Calculations on InCdGaF6 (P312) (+3.6% biaxial strain in the (0001) plane) with evGW0@r²SCAN yield a calculated electronic band gap of 5.5 eV. Calculations on AgIn2Zr (No. 123) with r2SCAN yield a lattice parameter a of 4.435 Å, a c-axis lattice parameter of 4.223 Å, a density of 8.571 g cm⁻³ and an average distance from each atom to its closest neighbor of 3.062 Å. Calculations on Ti2TaNb3 (P3m1) (on the lattice of Ti2TaW3) with PBEsol yield a mean density of states in a window of roughly ±0.2 eV centred on EF of 1.363 states/eV per atom, an unscreened plasma energy averaged over polarisation directions of 5.240 eV, a basal-plane Drude plasma energy ħω_p of 4.741 eV, a c-axis unscreened plasma energy of 6.116 eV, a product of resistivity and electron mean free path, averaged over directions of 6.917 10⁻¹⁶ Ω m² and a ρλ figure of merit for basal-plane transport of 7.892 10⁻¹⁶ Ω m². With r2SCAN, we obtain for Cd2Sb4SiSn (No. 121) a density of 5.464 g cm⁻³, an average distance from each atom to its closest neighbor of 2.693 Å, a lattice parameter a of 6.338 Å, a c-axis lattice parameter of 12.99 Å and a Sb-site bond length averaged over the 4 nearest neighbours of 2.771 Å. With HSE06, we obtain for Lu3MgO (No. 166) (same cell size and shape as MgGd3O) a mean density of states in a window of roughly ±0.4 eV centred on EF of 0.592 states/eV per atom. Calculations on In2S5SeY2 (No. 1) with PBEsol (remark: doubtful) yield a mh* (harmonic average over directions) of 0.958 m_0. With GAM, we obtain for Sb3Se2 (R-3m) (-1.2% biaxial strain in the (0001) plane) (remark: without LO-TO splitting) a maximum zone-center phonon frequency (no LO-TO splitting) of 187 cm^-1. With r²SCAN+rVV10, we obtain for GeBi2Te4 (R-3m) (-1.5% uniaxial strain along [0001], other dimensions held) a lowest optical phonon frequency at Γ (imaginary shown as negative) of 31.15 cm^-1.